Computed values

Formula; System; Theory; Remark; Initial-state O 1s core-level binding energy shift relative to the O average in the defect-free film [eV]; Change in the atom's initial-state O 1s binding energy on introducing the defect [eV]
low-density a-InGaZnO4 (ρ = 5.53 g/cm³); "O atom (neighbours Ga at 1.85 Å (which has 4 O), Ga at 1.88 Å (4 O), In at 2.11 Å (5 O); 2.6 Å from the defect) at an O vacancy holding one H (charge -1; as H on metal; the missing O was bonded to 2 In and 1 Ga; nearest metals Ga at 2.0 Å, In at 2.6 Å, In at 2.9 Å, Ga at 2.9 Å and Zn at 3.3 Å)"; r2SCAN; "not checked against measurements; a learned potential made the glass; metals trap two of the electrons, and in HSE06 such forms are almost never as stable as charge +1; without the cell's charged background, about 0.2 eV higher per unit of positive charge; with the core hole its sign may differ"; 0.13; 0.47